PBEsol ΔSCF on r²SCAN geometries predicts that a complex of a vacancy on the N sublattice and Cd substituting for Ga in α-gallium mononitride (charge 0, atom: Cd with 3 N at 2.24 Å and 3 Ga at 2.84 to 2.87 Å, part of the defect) (remark: such values missed their lab check, which had only other elements) has a Cd 3d binding energy minus that of cadmium substituting for gallium in charge state -1 of 1.03 eV.